DFT results

Crystal  System  Method  Remark  ΔE$_{IS}$ vs. DB⁰ + HCl(g) [eV]  Final-state energy on the reaction path, measured from the unreacted neutral dangling bond and isolated HCl [eV]  ΔE$_{rxn}$ (separated reactants → separated products) [eV]
interfacial Si dangling bond (O₂Si back-bonds) at the Si(001)/SiO$_2$ interface, structural model 2  0.9 Å into the amorphous SiO2 from interface 1, total charge 0, reaction: Si• + HCl → Si-Cl + H  r2SCAN meta-GGA  one path at one site in one model; not checked against measurements  -0.15  0.08  0.16